DFT results

orthorhombic SrAg (Pnma), crystal structure from r²SCAN, cell edges b, c, a in order of increasing length
functional: r2SCAN+SOC
Fermi velocity averaged over the Fermi surface: 5.33 ×10⁵ m/s

SiC (P63mc), interstitial Ni at the C core of the basal 30° Shockley partial, 4H polytype, Burgers vector 1/3⟨1-100⟩, line along ⟨11-20⟩, glide plane (0001), core structure: glide set, with its core atoms paired along the line, one defect per 12.3 Å of line
functional: HSE06 on r2SCAN geometries
remark: the same calculation in r2SCAN missed its lab check in Si; the core shifts or is rebuilt, so it depends on the defects' spacing
defect–dislocation binding energy for q = 0, positive for attraction: 1.71 eV
defect–dislocation binding energy for q = +1, positive for attraction: 1.51 eV

HF-induced Ge-Ge bond breaking in GeH(OH)2-GeH3 (a germanium cluster model) in water, 3 added explicit waters, c(etchant) = 1 mol/L, along the associative path
functional: LC-ωPBE-D3(BJ)/SMD//B3LYP-D4
remark: this method missed its lab check; the change with temperature is unreliable; ωB97M-V's barriers for Ge and SiGe are far above those from measured etch rates
log10 of the reaction rate per bond in 1/s from the Eyring equation at 80 °C with 1 M etchant: -12.4

amorphous indium gallium zinc oxide with an atomic ratio of In:Ga:Zn = 1:3:2, O atom (bonded to 1 In, 2 Ga and 1 Zn; to 1 In, 1 Ga and 1 Zn without the defect; 2.45 Å from the defect) at interstitial H (charge -1; as H on metal; nearest metals Zn at 1.8 Å, In at 1.9 Å, Ga at 2.7 Å, In at 3.2 Å and Ga at 3.2 Å)
functional: HSE06 on r2SCAN geometries
remark: such values missed their lab check; a learned potential made the glass; usually not the lowest form at this charge
C_Q(¹⁷O): -1.53 MHz

isolated system of one neutral beryllium atom and one neutral hafnium atom, lowest-lying state found, rV(r)/(Z_1Z_2) in atomic units
functional: scalar-relativistic r2SCAN
remark: not checked against measurements; lacks spin-orbit coupling, which matters here
screening function φ(2.2 Å): -0.000463

α-cristobalite SiO2(101) with 4.9 single silanols per nm², reaction O-Sn(NMe2)3* + OH → O-Sn(NMe2)2(OH)* + NMe2 (ligand's substitution by a radical; following O-H* + Sn(NMe2)4 → O-Sn(NMe2)3* + HNMe2; the grafted Sn is bonded to one O of the surface), 1.63 nm² cell
functional: ωB97M-V//r2SCAN+rVV10
remark: not checked against measurements; an electron probably moves on adsorption; the surface has already gained unpaired spins
ΔE_ads before reaction (negative if bound): -1.97 eV

dissociation step *Rh(C2H4)2 → *Rh(C2H4) + *C2H4 on the (111) facet of Rh
functional: optB88-vdW//rev-vdW-DF2
remark: this method puts whole depositions too far uphill
ΔE_r (each adsorbed species calculated separately): -0.11 eV

TiCl4 adsorbate on non-crystalline HfO2 with an areal density of 6.7 OH groups per nm², 0.84 intact molecules per nm²
functional: ωB97M-V//r2SCAN+rVV10
remark: not checked against measurements; one small patch, and a learned potential made the glass; a bond of the surface opens
ΔE_ads (negative means binding): -2.45 eV

silicon nitride wet-etch step in which aqueous H3O⁺ breaks the Si-N bond of the model cluster Si(NH2)3-NH2 by acid hydrolysis, 3 additional explicit waters, etchant concentration 1 mol/L, associative mechanism, alternative to the lowest-energy path located
functional: PBE0-D3(BJ)/SMD//B3LYP-D4
remark: this method missed its lab check; ωB97M-V's Si-N barriers are far below those from measured etch rates
Gibbs free energy barrier at 25 °C (largest rise from the reactants or any preceding minimum): 39.9 kJ mol⁻¹

Mo(110) clean surface, reaction ZnEt2 → ZnEt* + Et* (dissociative adsorption), periodic surface cell, 1.12 nm²
functional: r2SCAN+rVV10
remark: not checked against measurements
ΔE_ads before reaction (negative if bound): -2.04 eV
energy of the product relative to the separated reactants: -2.80 eV
best-site reaction energy, separated reactants to product (best of the sites found): -2.92 eV

reaction Si3H8* + Cl* → SiH3SiH2SiH2* + HCl* on Si-terminated C54-TiSi2(111) precovered with 10.3 Cl per nm², cell cross-section 1.36 nm^2
functional: r2SCAN+rVV10//rev-vdW-DF2
remark: the same calculation in rev-vdW-DF2 missed its lab check on clean surfaces' barriers; the layer has a lower arrangement that the search missed; the barrier may be too high, as the path starts above the reactants' lowest state; the surface itself rearranges; may include a further rebuilding of the surface; it binds differently on the clean surface
ΔE_TS relative to the clean surface (gas-phase reference for both): 2.82 eV

sublimation 2 In(C4H7)3(s) → In2C24H42(g) (C4H7 has SMILES C=C([CH2-])C), infinite chains, sp. gr. P21/c, primitive cell containing 4 f.u.
functional: PBE0-D4//rev-vdW-DF2
remark: the same calculation in rev-vdW-DF2 missed its lab check on differences between like compounds
vibrationless sublimation energy Δ_subE at 0 K: 182.0 kJ mol⁻¹
sublimation enthalpy at 298 K, estimated as the static lattice energy magnitude minus 2RT: 177.1 kJ mol⁻¹

Si-substituted Hf0.5Zr0.5O2 with the tetragonal P42/nmc structure and an Si cation fraction of 6.25%, fully relaxed, single Hf15Zr15Si2O64 SQS
functional: r2SCAN+rVV10
remark: the tetragonal cell is distorted, and is tetragonal only on average
density: 8.023 g cm⁻³

gas-phase reaction Hf(MeCp)2(CH3)2 + cyclo[OSiH2OSiH2] → Hf(OSiH2OSiH2CH3)(MeCp)2(CH3), second reactant: a molecular model of a siloxane ring of two Si; surface modeled: silica
functional: ωB97X-D3(BJ)
entropy of the singlet transition state relative to the separated reactants at 298 K and 1 bar: -201.2 J/(mol K)
vibrational zero-point component of Δ‡H on the singlet PES referenced to the separated reactants: 12.0 kJ mol⁻¹

wurtzite AlN with B on 25% of the cation sites, with the dopants filling adjacent basal planes in turn, stress-free, Al36B12N48 cell, uniform polarization reversal through the layered hexagonal structure
functional: r2SCAN
P_sp (half the switching charge along c): 147.4 μC/cm²

gaseous GeMe2(SiH3), name: dimethyl(silyl)germanium
functional: binary-encounter-Bethe (BEB) theory on Hartree-Fock orbitals with an ωB97M-V threshold
remark: not checked against measurements
total EI cross section (50 eV): 13.9 Å²
total EI cross section (70 eV): 14.1 Å²
total EI cross section (100 eV): 13.2 Å²
total EI cross section (200 eV): 9.93 Å²
total EI cross section (500 eV): 5.58 Å²
total EI cross section (1000 eV): 3.32 Å²